Calculated properties

β-Si3N4(0001) with 6.0 NH2 and 6.0 NH per nm², band of the wag of NH2 bonded to Hf (mixed with the torsion of NH2 bonded to Hf; one mode per cell) at the reacting site after the step N-HfCl2(NH2)* + NH3 → N-HfCl(NH2)2* + HCl (earlier: HfCl4 binds at N-H and loses Cl as HCl, then NH3 replaces the grafted group's Cl with NH2, releasing HCl), 1.5 nm² cell by r²SCAN+rVV10 (remark: the product may have lower forms; less sure, as it couples to atoms that were held) => share of the assigned vibration in the band 41 %
cubic Al2Au in Fm-3m, cubic, Rh diffusion via vacancies, on the Al sublattice, in a pair with one Al vacancy by RPBE on r²SCAN geometries (remark: the same calculation in r2SCAN missed its lab check) => diffusion activation energy at constant vacancy concentration 0.65 eV
the aqueous cleavage of the Si-N bond of Si(NH2)(OH)2-NHSiH3 (a cluster model of silicon nitride) by two HF, 3 further explicit waters, etchant at 1 mol/L, its parts already together, associative path by PBE0-D3(BJ)/SMD//B3LYP-D4 (remark: this method missed its lab check; no saddle was found, so a constrained structure stands in for it) => free energy at 25 °C of the third activated complex (cleavage of the Si-N bond) with the separated reactants taken as zero -23.9 kJ/mol
oxygen interstitial close to the amorphous HfO2/amorphous In2O3 interface, 1.7 Å into the amorphous HfO2 from interface 2, bonded to 2 In + 1 O at charge +2, bonded to 2 Hf + 1 In at charge -2 by HSE (remark: one site in one model; not converged with the cell's size; its depth differs with its charge; this method missed its lab check; includes rebonding) => ΔQ between the relaxed geometries of charge states +2 and 0 23.2 amu^½ Å
amorphous GeSe, reaction Ge-Se + H2O → Ge-OH + H-Se of one molecule with one Ge-Se bond, at one 2.47 Å bond picked as typical, with the attacked Ge bonded to 2 Se and 2 Ge, and the leaving Se to 3 Ge at angles of 111° and 116° to the bond by r²SCAN+rVV10 (remark: not checked against measurements; a learned potential made the glass) => initial-state energy (molecule next to the bond) referenced to the free gas and the bare glass -0.19 eV
orthorhombic LuSi in Cmcm, orthorhombic, Lu vacancy defect paired with O in an interstitial position (v_Lu–O_i) by LAK + defect scattering theory (remark: not checked against measurements; probably only metastable against splitting into two defects) => Δρ0,avg/c in the dilute limit 66.3 μΩ cm per at.%
unsupported 6-cation-layer Hf0.5Zr0.5O2 (001) slab cleaved from the tetragonal P42/nmc phase, indexing cell 3.6 × 3.6 × 5.2 Å, alternate-plane Hf/Zr order, substitution per face: 2 × (2 F for one O) per 26 Å² by HSE06 on r²SCAN+rVV10 geometries (remark: not checked against measurements; the bare film is only metastable; it may have no barrier to the lower form; only metastable) => ΔE_rxn per O exchanged for 2 F (clean-slab reference, HF consumed, H2O formed, negative if favored) -1.709 eV, ΔIP vs. bare film (bulk VBM reference, mean of both surfaces) 0.57 eV
TiCl3* on Si/Ti-terminated Ti5Si3(0001) by detailed balance with unit sticking on optB88-vdW//rev-vdW-DF2 (remark: the same calculation in rev-vdW-DF2 missed its lab check on binding energies; the program warned about an electronic state) => log10(kd/s⁻¹) for desorption at 200 °C -26.5, log10(kd/s⁻¹) for desorption at 300 °C -18.8, log10(kd/s⁻¹) for desorption at 400 °C -13.4
the aqueous cleavage of the Si-O bond of Si(OH)3-OSiH3 (a cluster model of SiO2) by acid hydrolysis with H3O⁺, 4 further explicit waters, etchant at 1 mol/L, associative path by PBE0-D3(BJ)/SMD//B3LYP-D4 (remark: this method missed its lab check; probably too high, as the hydronium must stay beside the bond) => complexation free energy at 25 °C (reactant complex minus separated reactants) 20.4 kJ/mol, free energy of intermediate 1 (adduct) at 25 °C with respect to the separated reactants 63.1 kJ/mol, Gibbs free energy change from the separated reactants to the second intermediate, an adduct, at 25 °C 81.3 kJ/mol, G_rel of TS3 (breaking Si···O bond, 2 H transfers, zero at separated reactants, 25 °C) 80.9 kJ/mol, product-complex free energy at 25 °C, referenced to the free reactants 35.3 kJ/mol
Y/Nb co-doped tetragonal HfO2 (P42/nmc) with 6.25% Y and 6.25% Nb on the cation sites, Hf28Y2Nb2O64 SQS supercell, one configuration, matched to the polar phase's (001) plane at -2% biaxial strain, own lowest-energy orientation by GGA-PBEsol (remark: the same calculation in r2SCAN+rVV10 missed its lab check; the tetragonal cell is distorted, and is tetragonal only on average) => ΔE vs. polar Pca21 film 30.9 meV per formula unit
the gas-phase protolysis Cu(acac)2 + CH3CH(CH3)OH → Cu(CH3CH(CH3)O)(acac) + Hacac, Hacac: acetylacetone (enol), acac: acetylacetonate by collision-limit rate theory on ωB97M-V//ωB97X-D3(BJ) (remark: this method missed its lab check on rates; no saddle was found, and the real rate may be far lower) => decadic logarithm of an upper limit on the reaction rate constant in cm³ per molecule per second at 100 °C in the high-pressure limit -22.2, decadic logarithm of an upper limit on the reaction rate constant in cm³ per molecule per second at 200 °C in the high-pressure limit -19.3, decadic logarithm of an upper limit on the reaction rate constant in cm³ per molecule per second at 300 °C in the high-pressure limit -17.4, decadic logarithm of an upper limit on the reaction rate constant in cm³ per molecule per second at 400 °C in the high-pressure limit -16.0
tetragonal Al3Nb in I4/mmm, tetragonal, beryllium impurity atoms dissolved, rich limits from the elemental reference phases or the onset of spontaneous vacancy formation, neglecting secondary compound phases by RPBE on r²SCAN geometries (remark: the same calculation in r2SCAN missed its lab check) => activation energy for Al-vacancy-mediated diffusion at equilibrium under Nb-rich conditions, referenced to the most stable site 2.74 eV, activation energy for Al-vacancy-mediated diffusion at equilibrium under Al-rich conditions, referenced to the most stable site 3.30 eV
diamond-cubic Ge, Si at a substitutional site paired with N at a substitutional site (Si_Ge–N_Ge), defect charge +1, lattice constants taken from experiment by r²SCAN (remark: such values missed their lab check; one k-point can split like atoms by about 0.3 eV) => initial-state Ge 2p BE shift vs. the perfect crystal (avg. of 3 atoms, 2.7 Å from defect center) 1.11 eV, initial-state Ge 2p BE shift vs. the perfect crystal (avg. of 3 atoms, 3.0 Å from defect center) 0.22 eV, initial-state Ge 2p BE shift vs. the perfect crystal (avg. of 6 atoms, 4.1 Å from defect center) 0.25 eV, initial-state Ge 2p BE shift vs. the perfect crystal (avg. of 3 atoms, 4.8 Å from defect center) 0.30 eV
bare Si(111)-(2×2) surface with adatoms, reaction GeH3SiH3(g) → GeH3* + SiH3* (dissociative adsorption; GeH3 goes to the Si adatom and SiH3 to the Si rest atom) at an adatom and the nearest rest atom (bare Si and bare Si), 1.54 nm² surface cell by transition-state theory on rev-vdW-DF2//r²SCAN+rVV10 (remark: r2SCAN+rVV10 missed its lab check on barriers) => log10 r (r in s⁻¹ per free site), from the gas phase at 1 Torr and 400 °C 0.6, log10 r (r in s⁻¹ per free site), from the gas phase at 1 Torr and 600 °C 0.9, log10 r (r in s⁻¹ per free site), from the gas phase at 1 Torr and 800 °C 1.1, log10 r (r in s⁻¹ per free site), from the gas phase at 1 Torr and 1000 °C 1.3, lg(k/s⁻¹), adsorbed state → TS, at 400 °C 8.0, lg(k/s⁻¹), adsorbed state → TS, at 600 °C 8.8
free-standing (011)-oriented film of polar orthorhombic HfO2 (Pmn21, 5 cation layers thick), orientation indexed to a 3.4 × 5.1 × 3.8 Å cell, 1 HF taken up at each surface in every 43 Å² lateral cell, face naming from the as-cut polarization by r²SCAN+rVV10 (remark: not checked against measurements; the film left that phase as it relaxed, and what it became depends on the search) => mean length of the bonds from OH to its 2 coordinating metal ions at the positive polar termination 2.16 Å, mean net charge from Bader analysis of OH with 2 cation neighbours on the polarisation's positive face -0.66 e
monoclinic P21/c Hf0.75Zr0.25O2 with 6.25% cation-site Mg doping and 3.12% of O sites vacant for charge compensation, stress-free, Hf23Zr7Mg2O62 SQS supercell, one configuration by r²SCAN+rVV10 (remark: not checked against measurements) => orientationally averaged ε∞ 4.51
EtSH adsorbed on hydroxylated tetragonal SrTiO3(001), SrO-ended, with 3.3 OH that bridge two Sr and 3.3 lattice OH per nm², molecular adsorption, coverage 0.83 nm⁻² by HSE06-D3//r²SCAN+rVV10 (remark: not checked against measurements; the real surface's reconstruction is left out; the surface is metastable, as it has a lower form; at best metastable, as a reacted form is lower in r2SCAN+rVV10) => adsorption energy, defined as E(adsorbate/surface) − E(surface) − E(free adsorbate) -0.92 eV
the gas-phase ion-pair formation e⁻ + SiCpMe3 → SiCpMe2⁺ + CH3⁻ + e⁻ by CCSD(T)//ωB97X-D3(BJ) (remark: not checked against measurements) => thermochemical threshold Eth(0 K) 9.44 eV
SiH2Cl2 adsorbate on a GaAs(100)-(2×2) slab ending in As dimers that each hold one H atom, molecular adsorption, coverage 0.78 nm⁻² by ωB97M-V//r²SCAN+rVV10 (remark: not checked against measurements) => adsorption energy, defined as E(adsorbate/surface) − E(surface) − E(free adsorbate) -0.51 eV
amorphous phase of In-Ga-Zn-O with 2:1:1 cation stoichiometry, Zn atom (bonded to 6 O; 3.62 Å from the defect) at an O vacancy holding one H (charge -1; as H on metal; the missing O was bonded to 1 In and 2 Ga; nearest metals Ga at 1.9 Å, Ga at 2.0 Å, In at 2.3 Å, In at 3.0 Å and Zn at 3.5 Å) by r²SCAN (remark: such values missed their lab check; a learned potential made the glass; it may ionize in a larger cell; metals trap two of the electrons, and in HSE06 such forms are almost never as stable as charge +1) => ⁶⁷Zn quadrupolar coupling constant C_Q 8.8 MHz, quadrupolar asymmetry parameter ηQ 0.20
α-cristobalite SiO2(101) with 4.9 single silanols per nm², reaction O-Ta(NMe2)4* + O3 → O-Ta(NMe2)3(NMeCH2-OOOH)* (oxidant's insertion; following O-H* + Ta(NMe2)5 → O-Ta(NMe2)4* + HNMe2; the grafted Ta is bonded to one O of the surface), 1.63 nm² cell by ωB97M-V//r²SCAN+rVV10 (remark: not checked against measurements) => reaction energy relative to the separated reactants -2.59 eV
heavily Zn-doped InAlP2 (P-4m2) with 3.12% substitution on the Al sublattice (3.4×10²⁰ cm⁻³), chemically ordered alloy, periodic neutral impurities, r2SCAN lattice of the undoped host, spin-orbit coupling neglected by TASK on r²SCAN geometries (remark: the same calculation in HSE06 missed its lab check) => hole optical mass in the jellium-doped pure host at equal carrier density 0.581 m0, unscreened ħω_p (undoped host, same hole concentration in jellium) 0.898 eV
tetragonal Pt2Si in I4/mmm, tetragonal, fully relaxed (011)[11-1] shear deformation by GGA-PBEsol (remark: past the peak, where the crystal may have given way) => Cauchy shear stress at 5.7% shear strain -3.36 GPa
gas-phase dissociation Mg(iPr)2⁻ → Mg(iPr) + iPr⁻ by ωB97M-V//ωB97X-D3(BJ) (remark: not checked against measurements) => ΔE_diss(0 K) 2.56 eV